Formula & System & Theory & Remark & Segregation energy at the most favorable site relative to the corresponding bulk NiAl site, negative if segregating [eV] \\
\hline
NiAl (CsCl structure) Σ3 (111)[1-10] STGB containing S substituted for Al & boundary loaded with 1.76 solute atoms per nm² & RPBE & not checked against measurements & -0.71 \\